DFT results

Within r2SCAN, Pd3CuAl2 (P4/mmm) is found to have a ρλ figure of merit along the worst transport axis of 9.80 ×10⁻¹⁶ Ω m².
Within r2SCAN, Sr₂Pt₃Al₄Si (P-4m2) is found to have a ρλ figure of merit along the worst transport axis of 52.0 ×10⁻¹⁶ Ω m².